First-principles data

| compound | system | method | remark | ²⁹Si isotropic hf coupling (A_xx + A_yy + A_zz)/3 [MHz] | ²⁹Si anisotropic HFCC A_aniso (A∥ = A_iso + 2A_aniso) [MHz] |
|---|---|---|---|---|---|
| c-Si | Pt substitutional neighboring a N substitutional, charge 0, spin 1/2, about C1 symmetry, nucleus: Si with 4 Si at 2.35 to 2.38 Å, 3.81 Å from the atom with the most spin | DD-PBE0 on HSE06 geometries | this charge is never the stable one; the isotropic part lacks core polarization | -34.7 | -4.00 |